formula & space group & system & theory & remark & magnetic moment [μB/atom] & experiment \\
\hline
SrFeVF10 & #7 & - & PBE+U & - & 0.00 & - \\
Cu2CoAl & #156 & constrained to the Ir2CoAl lattice & DFT (PBE) & doubtful & 0.30 & - \\
LuCo4B & P6/mmm & spins ferromagnetic & r2SCAN+rVV10 & - & 0.74 & LuCo4B (P6/mmm): saturation moment per atom 0.357 μB \\
Sr2MnCoO6 & #123 & - & DFT-LDA & - & 0.48 & - \\
Ti3Mn3InAs & #38 & - & DFT (PBEsol) & doubtful & 0.58 & - \\
KMn2Nb3O10 & #123 & - & DFT (r2SCAN) & - & 0.62 & - \\
Fe2Co3PtNi2 & #47 & -1% (001) biaxial strain & DFT (PBEsol) & - & 1.47 & - \\
mu-Ta7Fe6 & - & ferromagnetic configuration & TPSS & - & 0.59 & - \\
Ti5Mn2Co21 & #164 & - & DFT (PBE) & - & 0.61 & - \\
Eu2MgB2O6 & #166 & - & PBE+U & - & 1.27 & - \\
NiP2F12 & #122 & - & DFT (r2SCAN) & - & 0.13 & - \\
NbV3O8 & #47 & +1.5% shear, axes [100] and [010] & DFT (PBEsol) & - & 0.31 & - \\
Ca3Mn2Al7 & R-3m & - & DFT (PBE) & - & 0.00 & - \\
tetragonal monostrontium ruthenate & #140 & - & DFT (PBEsol) & - & 0.34 & SrRuO3 (orthorhombic perovskite, Pnma): saturation moment per atom 0.28 μB \\
ThCr2Si2-type LaCo2P2 & #139 & AFM, alternating (001) planes & AM05 & - & 0.00 & LaCo2P2 (tetragonal, I4/mmm): saturation moment per atom 0.156 μB (magnetic measurement) \\
HgCo5O6 & P3m1 & at 8 GPa & DFT (PBE) & - & 1.05 & - \\
FeNiZnPb & #99 & - & DFT (PBEsol) & - & 0.65 & - \\
Gd2EuO3 & #44 & under uniaxial strain of +4.5% in the [100] direction & DFT (PBE) & - & 0.00 & - \\
NaEuGa6 & P4/mmm & - & r2SCAN+D3(BJ) & - & 0.87 & - \\
MgGd2Ge2 & #127 & under uniaxial strain of -0.75% in the [001] direction & DFT (PBE) & - & 2.83 & - \\
FeCoB2 & #119 & - & revPBE & - & 0.39 & - \\
NaSrV2O6 & #123 & - & PBE+U & - & 0.10 & - \\
barium monoferrite (BaFe2S4) & I4/m & +2.4% biaxial strain in the (001) plane & AM05 & - & 0.00 & - \\
MnGa2Se4 (manganese selenogallate) & #121 & -0.8% (001) biaxial strain & DFT-LDA & - & 0.00 & - \\